1. gaseous TiF3(NH3), name: amminetrifluorotitanium: B2GP-PLYP-D3(BJ)//ωB97X-D3(BJ) (remark: not checked against measurements) vertical ionization energy 7.80 eV, adiabatic ionization energy 7.16 eV, vertical electron affinity 0.10 eV
2. bare C54-TiSi2(001), reaction [C4H7O]* + Hf(NMe2)4 → NMe2* + [C4H7O]Hf(NMe2)3* (Hf(NMe2)4 = tetrakis(dimethylamido)hafnium) at a full inhibitor layer of butanal (bound by butanal → C4H7O* + H*; 3.8 per nm²), 1.57 nm² cell: r²SCAN+rVV10 (remark: not checked against measurements; from a constrained structure, not a true saddle; the slab has a lower form) transition-state energy (relative to the separated reactants) 0.59 eV, activation barrier (from the adsorbed state) 1.58 eV
3. *SiBr4 → *SiBr3 + *Br over Mo(111): harmonic transition-state theory on r²SCAN+rVV10//rev-vdW-DF2 (remark: the same calculation in rev-vdW-DF2 missed its lab check on barriers; it probably has a faster way to split; no saddle, as the path falls straight to the products; a reactant or product has no intact minimum; further bonds break past the saddle) log10 of the backward rate constant in s⁻¹ (300 °C, per site at unit coverages) 5.8
4. bare Cu(111), H2 adsorbed on a full inhibitor layer of methanesulfonic acid (bound by MeSO3H → CH3SO3* + ½ H2; 5.4 per nm²), 1.48 nm² cell: r²SCAN+rVV10 shortest distance from the molecule's H to the surface's Cu 1.76 Å, elongation of the molecule's most stretched H-H bond on adsorption 5 %, net Bader charge of the adsorbed molecule 0.06 e
5. C1 Ge3 Lu5 in P6_3/mcm, #193, r2SCAN-relaxed structure: r²SCAN + Boltzmann transport with a constant relaxation time (remark: this method missed its lab check on Hall coefficients for a constant mean free path; so anisotropic that a polycrystal's value can lie far from the mean) ordinary weak-field Hall coefficient at 295 K (negative if electron-like) (field along a) 11.9 ×10⁻¹⁰ m³/C, ordinary weak-field Hall coefficient at 295 K (negative if electron-like) (field along c) -6.30 ×10⁻¹⁰ m³/C, ordinary weak-field Hall coefficient at 295 K (negative if electron-like) (averaged over directions) 5.83 ×10⁻¹⁰ m³/C
6. bare amorphous HfO2, etch step (*F)3(*O)2(*OH)HfF → the surface without it + HfF4(g) (HfF4 leaving; once the site has reacted with 4 HF), 1.19 nm² cell: ωB97M-V//r²SCAN+rVV10 (remark: not checked against measurements; one patch of a glass that a learned potential made; the products lie above the transition state; the saddle covers only part of the step) activation barrier 2.08 eV, overall barrier (largest rise from any state to a later one, desorption included) 4.20 eV
7. β-ZrF4(100), reaction Zr* + 4 F* + 4 Al(CH3)3(g) → Zr vacancy + Zr(CH3)4(g) + 4 AlF(CH3)2(g) at a top Zr atom (originally bonded to 6 F), 1.54 nm² cell: RPBE//r²SCAN+rVV10 (remark: r2SCAN+rVV10 missed its lab check on which materials etch) overall reaction energy per atom removed 2.18 eV
8. sinoite (disilicon dinitride oxide), Pt replacing Si: DD-RSH-CAM zero phonon line (electron capture at charge 0) 4.91 eV, relaxation energy (electron capture at charge 0) 0.87 eV, mean phonon energy (electron capture at charge 0) 109 meV, lower bound on the Huang Rhys factor (electron capture at charge 0) 8.0, classical barrier to nonradiative capture (electron capture at charge 0) 4.66 eV, emission peak if radiative (electron capture at charge 0) 4.04 eV